[PBEsol] Rh4Pt5Zn (space group P4/mmm), (101) surface, 10.8 Å film: mean density of states in a window of roughly ±0.2 eV centred on EF = 1.527 states/eV per atom
[PBEsol] Sn3Ge13 (space group Cm), Ga_Sn (site 1 of 3), 1 in every 6 substituted: substitution energy E_sub = -0.13 eV
[HSE06] MnCr2TeO8 (space group Cmmm) (remark: not the ground state): mean density of states in a window of roughly ±0.4 eV centred on EF = 0.005 states/eV per atom, maximum atom-resolved spin moment = 2.878 μB
[LDA] ZnHgGe2P2As2 (space group P1): V/N = 22.2 Å3/atom
[OFR2] Lu2ZrTiO7 (space group Imma): effective mass of electrons = 0.74 m₀
[HSE06] HgZn2S3 (space group Cmc21): V/N = 21.8 Å3/atom
[HSE06] Ti5Pt3Ni2Ge5 (space group C2), P_Ge (site 1 of 3), 1 in every 10 substituted: substitution energy E_sub = 0.15 eV
[PET-OMat-S (machine-learned potential)] CaLaIrCu (space group Amm2) (remark: without LO-TO splitting): highest-frequency Γ mode without LO–TO splitting = 179 cm^-1